Calculated properties

- 2H-WS2 [P63/mmc], N on S's site next to interstitial H, 2H polytype, at the measured lattice, charge 0, C3v symmetry, local vibrational mode: the 3rd highest of 4: RPBE harmonic vibrational frequency 610 cm^-1
- bare NiAl (110) substrate, Cl atom (bonded to W, and to Al of the surface; Cl-W 2.47 Å, Cl-surface Al 2.34 Å; one of 2 alike) of intact adsorbed WCl6, 1.08 nm⁻² coverage: r2SCAN on r2SCAN+rVV10 geometries (remark: partly dissociated, with a bond stretched by over 18%; may be in another magnetic state; at best metastable, as a reacted form is lower) ground-state QTAIM charge of Cl -0.66 e, final-state Bader charge of Cl, including the core-hole charge -0.08 e, adsorbate Bader electron gain in the core-hole state (overstates charge transfer) 0.68
- cadmium(II) selenide [P6₃mc], wurtzite phase, under uniaxial tensile stress in the [21̄1̄0] direction: RPBE (remark: not checked against measurements) nominal tensile strain at the stress maximum 25 %
- amorphous SiO2 with 4.1 OH per nm², band of the symmetric Si-O stretch of O bonded to C and Si (mixed with the Si-C stretch of CH2 bonded to C and Si; one mode per cell) at the reacting site after the step O-H* + Si(nPr)(OMe)3 → O-Si(nPr)(OMe)2* + MeOH, 1.5 nm² cell: rev-vdW-DF2 (remark: such values missed their lab check in r2SCAN+rVV10; one small patch, and a learned potential made the glass; the product may have lower forms) harmonic frequency 779 cm^-1
- SiH2Cl2 adsorbed on bare GaP(110), coverage 0.80 per nm², reacted: split into SiH2Cl (on P) and Cl (on Ga), 1 Si-Cl bond opened: RPBE-D3//r2SCAN+rVV10 (remark: the same calculation in r2SCAN+rVV10 missed its lab check; other products may be lower) reactive adsorption energy from the gas (negative if exothermic) -1.17 eV
- intermediate in the gas-phase ligand-exchange reaction Ga(C₂H₅)₂F + Zn(C₂H₅)₂ → Ga(C₂H₅)₃ + Zn(C₂H₅)F, on the singlet surface, new bonds made with the old ones still present: ωB97X-D3(BJ) relative entropy at 298 K and 1 bar (vs. separated reactants) -195.9 J/(mol K), Hirshfeld charge of the first reactant fragment -0.15 e
- amorphous mixed oxide of indium, gallium and zinc in the atomic proportions 2:1:2, O atom (bonded to 2 Ga and 1 Zn; 3.43 Å from the defect) at an O vacancy with one H 3.5 Å away (charge -1; as H on metal; the missing O was bonded to 2 In and 1 Zn; the metals nearest to the vacant site are In at 1.6 Å, Zn at 1.7 Å, Zn at 1.8 Å, In at 3.6 Å and Zn at 4.0 Å): r2SCAN meta-GGA (remark: such values missed their lab check; a learned potential made the glass; metals trap two of the electrons, and in HSE06 such forms are almost never as stable as charge +1) NQCC C_Q for ¹⁷O 3.97 MHz, asymmetry parameter of the nuclear quadrupole interaction 0.78
- short-circuited Mo(110)/Pca2_1-Hf₀.₅Zr₀.₅O₂(001)/Mo(110) heterostructure, 8 cation planes thick, ordered alloy, bcc Mo strained to fit the film, abrupt single-domain model, polarization counted from cubic fluorite, with Mg in place of all the outermost cations and 1 O removed for each outermost cation at its top interface: PBEsol on r2SCAN+rVV10 geometries (remark: not checked against measurements; such voltages were far off in lab checks, mostly with the wrong sign) built-in voltage (ΦBn,top − ΦBn,bottom)/q at D = 0 0.91 V
- gaseous Zn(dmp)2, name: bis(3-dimethylaminopropyl)zinc: G0W0@ωB97X-D3(BJ)//ωB97X-D3(BJ) (remark: not checked against measurements) EB of occupied level 20 (numbered from the HOMO, degenerate levels grouped) 15.7 eV, EB of occupied level 21 (numbered from the HOMO, degenerate levels grouped) 16.3 eV, EB of occupied level 22 (numbered from the HOMO, degenerate levels grouped) 16.5 eV, EB of occupied level 23 (numbered from the HOMO, degenerate levels grouped) 18.3 eV, EB of occupied level 24 (numbered from the HOMO, degenerate levels grouped) 18.4 eV, EB of occupied level 25 (numbered from the HOMO, degenerate levels grouped) 19.9 eV
- Ge(111), with one H on each top Ge atom, etch step (*Ge)Ge(OH)3 + H2O(g) → *GeH + Ge(OH)4(g) (H2O breaking the last Ge-Ge back bond; once the site has reacted with 2 H2O), 1.25 nm² cell: rev-vdW-DF2//r2SCAN+rVV10 (remark: r2SCAN+rVV10 missed its lab check on barriers; may include the relief of strain in an etched pit) transition-state energy relative to the adsorbed products 1.32 eV
- hydrogen interstitial (H_i) in a-In-Hf-Zn-O with In:Hf:Zn = 3:1:2, sample #5 (145 atoms), Fermi level at the CBM, relative to ½H₂: HISS (remark: a learned potential made the glass; the activation energy is too high, to judge by measurements on In-Ga-Zn oxides) E_form,min + E_mig (long-range), charge +1 0.84 eV
- non-crystalline In-Ga oxide of metal composition In:Ga = 1:5, O atom (bonded to 3 Ga; 3.11 Å from the defect) at interstitial H (charge -1; as a hydroxyl; nearest metals Ga at 2.3 Å, Ga at 2.5 Å, Ga at 2.6 Å, Ga at 2.7 Å and Ga at 2.9 Å): HSE06 on r2SCAN geometries (remark: such values missed their lab check; a learned potential made the glass; metals trap two of the electrons, and in HSE06 such forms are almost never as stable as charge +1; includes a lasting rearrangement of the glass) NQCC C_Q for ¹⁷O 6.18 MHz